Simulation summary

Q: What does SCAN give for Ir5Cu in #123?
A: The density of states within about 0.2 eV of the Fermi level is 0.875 states/eV per atom.

Q: What does HSE06 give for Pb2SnHg2Se5 in #160?
A: The density of states within about 0.2 eV of the Fermi level is 0.075 states/eV per atom.

Task: estimate the HSE06 result for ScZr5 in #8 (at 0.5 GPa).
Answer: density of states within about 0.2 eV of the Fermi level 0.515 states/eV per atom

Q: What does r2SCAN+rVV10 give for B2 IrAl in #221 (biaxially strained by -0.75% in the (111) plane)?
A: The density of states within about 0.2 eV of the Fermi level is 0.241 states/eV per atom, the energy relative to the unstrained cell is 2.426 meV/atom and the mean in-plane stress, positive in tension is -3.878 GPa.

Task: estimate the r2SCAN result for FeCo5Al4 in #123 (at 20 GPa).
Answer: density of states within about 0.2 eV of the Fermi level 0.250 states/eV per atom, spin polarisation near the Fermi level 55.01 % and largest spin moment on one atom 2.927 μB

Task: estimate the HSE06 result for Hf5CoZn4 in #123.
Answer: density of states within about 0.2 eV of the Fermi level 0.355 states/eV per atom

Task: estimate the PBEsol result for MnFe3PdNi3 in #44.
Answer: density of states within about 0.2 eV of the Fermi level 0.976 states/eV per atom, spin polarisation near the Fermi level -4.67 % and largest spin moment on one atom 2.741 μB

Q: What does SCAN give for VNi2Ge in P21/m?
A: The density of states within about 0.2 eV of the Fermi level is 0.671 states/eV per atom.

Q: What does PBEsol give for Ba2ZnAsBi in #36?
A: The density of states within about 0.2 eV of the Fermi level is 0.282 states/eV per atom.

Task: estimate the LDA result for HfSnS4 in #12 (biaxially strained by -3% in the (100) plane).
Answer: density of states within about 0.2 eV of the Fermi level 0.095 states/eV per atom

Q: What does HSE06 give for YAuPd4 in F-43m (remark: doubtful)?
A: The density of states within about 0.2 eV of the Fermi level is 0.436 states/eV per atom.

Q: What does HSE12 give for C15 ZrCo2 in Fd-3m (+1.5% biaxial strain in the (001) plane)?
A: The density of states within about 0.2 eV of the Fermi level is 0.592 states/eV per atom, the energy relative to the unstrained cell is 3.871 meV/atom and the mean in-plane stress, positive in tension is 3.028 GPa.

Q: What does r2SCAN give for Mn3FeAl4 in #123?
A: The density of states within about 0.2 eV of the Fermi level is 0.581 states/eV per atom, the spin polarisation near the Fermi level is -41.87 % and the largest spin moment on one atom is 2.590 μB.

Task: estimate the BEEF-vdW result for PtAu5 in #10.
Answer: density of states within about 0.2 eV of the Fermi level 0.314 states/eV per atom

Q: What does rVV10 give for ZrTaSe2Te2 in P-3m1 (at 0.5 GPa)?
A: The density of states within about 0.2 eV of the Fermi level is 0.509 states/eV per atom.

Task: estimate the rev-vdW-DF2 result for Rb2TlAlCl6 in #123.
Answer: density of states within about 0.2 eV of the Fermi level 0.111 states/eV per atom